Calculated properties

| Compound | Space group | Case | Theory | Volume [Å³ per atom] |
|---|---|---|---|---|
| rhombohedral WZr₂HfF₁₂ | R3̄m | +0.75% axial strain in the [11̄00] direction | PET-OMat-S (machine-learned potential) | 18.8 |
| tetragonal SnBaO₂S | P4/mmm | at a pressure of 3 GPa | SevenNet-l3i5 (machine-learned potential) | 17.9 |